Calculated properties

O vacancy near the amorphous Al₂O₃/amorphous SiO₂ interface, 1.2 Å into the a-Al₂O₃ from interface 1 / HISS (remark: one site in one model; a metastable level in HSE06; a nearby site is lower; a lower state of another sort isn't counted; includes a wider rearrangement of the stack; a lower structure may be missing; the same calculation in HSE06 missed its lab check) / +2/+1 trap level above the valence band edge of amorphous Al₂O₃: 4.41 eV